Compound & Space group & System & Method & Surface energy [J/m2] \\
\hline
Ti$_{4}$N$_{5}$(1 0 0) slab & I4/m & 13.2-Å-thick slab & DFT-PBEsol & 1.63 \\
O3-NaTiS2 & R-3m & (11-20) surface, 6.9 Å film & DFT-PBEsol & 0.66 \\
Sb6S2Te7 & C2/m & (110) surface, 8.2 Å film & DFT-r2SCAN & 0.18 \\
La$_{2}$Ni$_{2}$Ga(1 0 0) slab & Cmmm & 5.9-Å-thick slab & DFT-PBEsol & 1.28 \\